Simulation summary

1. Ta (space group Im-3m), suspended 1.97 nm diameter [111]-oriented nanowire, periodic cell containing 48 atoms: DFT (r2SCAN) (remark: its moments are unsure; another spin state competes) highest atom-resolved magnetic moment 0.00 μB
2. Al3Ti (space group I4/mmm), suspended (112)-oriented film, 1.83 nm in thickness,, D0₂₂ structure, 8 atomic layers: DFT (r2SCAN) (remark: magnetic here, unlike the bulk, perhaps spuriously; functionals differ widely on its moments) highest atom-resolved magnetic moment 0.50 μB, minimum local magnetic moment (negative if antiparallel to the largest) -0.03 μB, net magnetic moment per 32-atom cell (sum of atomic moments) 0.88 μB
3. Co (space group P6_3/mmc), cleavage along a (0001) plane doped with La at Co sites, 4.78 La atoms/nm² (1 per 4 primitive surface cells), charge-neutral supercell, cleaved between atomic layers 1.98 Å apart: DFT (PBEsol) max. atomic magnetic moment (rigid opening displacement δ = 2.2 Å) 1.82 μB, maximum local magnetic moment at large rigid separation 1.82 μB
4. TaN (space group Fm-3m), decohesion between adjacent (110) planes, interlayer spacing 1.55 Å at the cut, mixed Ta/N termination on both faces: DFT (r2SCAN) (remark: in r2SCAN the structure is unstable, or nearly so, even before it's strained; r2SCAN probably overstates the clean faces' magnetism) max. atomic magnetic moment (rigid opening displacement δ = 3.6 Å) 0.34 μB, maximum local magnetic moment at large rigid separation 0.39 μB
5. Ni (space group Fm-3m), free-standing 0.69 nm thick (100) film, 4 atomic layers: RPBE on rescaled PBEsol geometries highest atom-resolved magnetic moment 0.73 μB, minimum local magnetic moment (negative if antiparallel to the largest) 0.68 μB, net magnetic moment per 4-atom cell (sum of atomic moments) 2.82 μB
6. NbP (space group I4_1md), suspended (112)-oriented film, 0.66 nm in thickness,, 6-atomic-layer slab, asymmetric termination, ordered N adsorption on the Nb-terminated top side at a coverage of 3.4 × 10¹⁴ atoms/cm²: DFT (r2SCAN) (remark: magnetic here, unlike the bulk, perhaps spuriously; functionals differ widely on its moments) highest atom-resolved magnetic moment 0.22 μB, minimum local magnetic moment (negative if antiparallel to the largest) -0.11 μB, net magnetic moment per 13-atom cell (sum of atomic moments) 0.04 μB
7. Mo (space group Im-3m), cleavage along a (100) plane doped with Sc at Mo sites, 2.52 Sc atoms/nm² (1 per 4 primitive surface cells), charge-neutral supercell, cleaved between atomic layers 1.58 Å apart: DFT (r2SCAN) (remark: r2SCAN probably overstates the clean faces' magnetism) max. atomic magnetic moment (rigid opening displacement δ = 2.2 Å) 0.83 μB, maximum local magnetic moment at large rigid separation 1.09 μB
8. Ta2Si (space group I4/mcm), suspended 0.85 nm diameter [001]-oriented nanowire, 18-atom Ta12Si6 repeat unit: RPBE on rescaled r2SCAN geometries (remark: functionals differ widely on its moments) highest atom-resolved magnetic moment 0.17 μB, minimum local magnetic moment (negative if antiparallel to the largest) -0.02 μB, net magnetic moment per 18-atom cell (sum of atomic moments) 0.50 μB